Simulation summary

Formula  Symmetry  Functional  Longitudinal speed of sound in a polycrystal [km/s]  Transverse speed of sound in a polycrystal [km/s]  Elastic Debye temperature [K]
Mg-Mn-Rh-Pt compound MgMnRhPt  No. 216  MACE-MPA-0 (machine-learned potential)  4.602  2.197  299.2